Compound	Case	Functional	Remark	Result
diamond (carbon)	nearest-neighbor B_C–S_C pair, charge -1, atom: B with 3 C at 1.55 to 1.57 Å and 1 S at 1.75 Å, part of the defect	HSE06 ΔSCF on r²SCAN geometries	such values missed their lab check, which had only other elements; one k-point can split like atoms by about 0.3 eV	B 1s BE shift referenced to the boron-on-carbon defect with charge -1 0.76 eV
wurtzite aluminum nitride	nearest-neighbor B_Al–Zr_Al pair, charge +1, atom: B with 4 N at 1.63 to 1.70 Å, part of the defect	PBEsol ΔSCF on r²SCAN geometries	such values missed their lab check, which had only other elements	B 1s BE shift referenced to the boron-on-aluminum defect with charge 0 0.46 eV